Simulation summary

When HCHO adsorbed on Ru(0001) precovered with 3.1 Me-amd per nm² (1.59 nm² cell, Me-amd: N,N'-dimethylacetamidinate) is calculated with r2SCAN+rVV10//rev-vdW-DF2 (remark: the same calculation in rev-vdW-DF2 missed its lab check on clean surfaces; the clean surface's cell may differ in width), the change in adsorption energy relative to the clean surface (positive = weaker binding) is 0.17 eV.
When one Ti atom on free-standing monolayer 1H-MoS2 with one S vacancy in the upper face, at 4% biaxial tension is calculated with RPBE on r2SCAN+rVV10 geometries (remark: the same calculation in r2SCAN+rVV10 missed its lab check), the binding energy at the most stable site, relative to the free atom (positive = bound) is 5.04 eV, the transition-state energy relative to the isolated atom, for passage through the sheet is -2.10 eV, the energy relative to an adatom on the pristine sheet at its deepest site is -2.76 eV and the E_TS for penetration vs. adatom on the pristine sheet is 0.18 eV.
We ran LDA on a bilayer of H-WSTe (S-W-Te from the bottom) on H-WSTe (Te-W-S from the bottom) midway between AbA BcB and AbA CaC stacking (registry given bottom first, anions in caps) (remark: not checked against measurements) and found that its total energy referenced to the AbA BcB-stacked structure is 20.85 meV per unit cell and its d_int (distance between the layers' facing atomic planes) is 2.960 angstrom.
When AlH(CH3) adsorbed on Al-terminated Ni2Al3(10-11) is calculated with rev-vdW-DF2, the net QTAIM charge on the adsorbate is -0.39 e, the work function change upon adsorption at one adsorbate per 1.21 nm² is 0.20 eV and the highest adsorbate normal-mode frequency (harmonic approximation) is 3013 cm^-1.
When a Cl atom (bonded to Ti; Cl-Ti 2.17 Å) of intact adsorbed TiCl4 on fluorine-terminated m-HfO2(001) with a bridging F density of 7.6 nm⁻² (coverage 0.95 × 10¹⁴ cm⁻²) is calculated with PBEsol ΔSCF on r2SCAN+rVV10 geometries (remark: its lab check passed, but had no case like this; one of several forms of this termination; the surface is metastable, as it has a lower form), the E_B(Cl 2p3/2) (adsorbate-free surface E_vac = 0, calibrated to one experimental line) is 204.76 eV.
We ran r2SCAN+rVV10 on the reaction Ge-Se + NH3 → Ge-NH2 + H-Se of one molecule with one Ge-Se bond in amorphous GeSe2 (at one 2.35 Å bond picked as typical, with the attacked Ge bonded to 4 Se, and the leaving Se to 2 Ge at an angle of 107° to the bond, in the product) (remark: a learned potential made the glass) and found that its separation between the Ge under attack and the departing Se is 3.56 angstrom, its interatomic distance from the attacked Ge center to the N of the reacting molecule is 1.86 angstrom, its separation of the migrating hydrogen from the molecule-derived nitrogen is 3.69 angstrom and its distance d(Se–H) between the leaving and transferred atoms is 1.55 angstrom.
When a silver-for-zinc substitution adjacent to an interstitial hydrogen atom (Ag_Zn–H_i) in wurtzite ZnO in P63mc, no. 186 (charge +1, spin 1/2, about Cs symmetry, nucleus: O with 3 Zn at 1.94 to 2.01 Å and 1 Ag at 2.02 Å, 2.02 Å from the atom with the most spin, mean of 2 alike) is calculated with DD-PBE0 on HSE06 geometries (remark: sensitive to the k-mesh), the ¹⁷O Fermi contact term is -17.0 MHz, the ¹⁷O dipolar hyperfine coupling T (A∥ = a_iso + 2T) is -24.5 MHz, the quadrupolar coupling constant χ of oxygen-17 is -2.67 MHz and the net spin within the atom's Voronoi cell is 0.146 electrons.
We ran HSE06 on W on Si's site near the interface of SiO2 on Si(001) (model 3) (within a-SiO2, 1.4 Å beyond interface 2, first shell of 4 O) (remark: one site in one model; this method missed its lab check) and found that its mass-weighted distortion ΔQ (+1/0) is 6.1 amu^½ Å.
When the first intermediate in the aqueous cleavage of the Si-O bond of Si(OSiH3)3-OH (a cluster model of SiO2) by HO2⁻ (keeping its O-O bond) (3 further explicit waters, etchant at 1 mol/L, associative path; at this point: adduct) is calculated with ωB97M-V/SMD//B3LYP-D4, the Si(central)–O(leaving) Wiberg index is 0.73, the central Si atomic charge (IAO) is 1.84 e and the intrinsic atomic orbital (IAO) charge of the departing oxygen is -0.91 e.
When polar orthorhombic (Pca21) Hf0.5Zr0.5O2 with Al on 3.12% of the cation sites and H on 1.56% of the anion sites (stress-free, one quasi-random Zr16Hf15AlO63H cell, uniform polarization reversal with the polar and spacer layers swapping roles) is calculated with PBEsol (remark: not checked against measurements; another path to the same state is lower), the polarization reversal barrier is 100.6 meV per formula unit.
When an ordered monolayer of the sulfonic acid C4H10O3S (R-SO3H → RSO3* + H*, R = butyl, H* on a surface anion) on bare MgO(100) surface (3.79 molecules/nm², 1 per cell) is calculated with BEEF-vdW on rev-vdW-DF2 geometries (remark: this kind of calculation missed its lab check; such changes were mostly too negative), the WF shift vs. uncoated substrate (flat-band vacuum-level step) is 1.99 eV.
We ran RPBE//rev-vdW-DF2 on the reaction CO* → C* + O* on Hf/N-terminated HfN(100) (remark: not checked against measurements) and found that its energy change of the surface reaction, each species adsorbed on its own is -0.10 eV.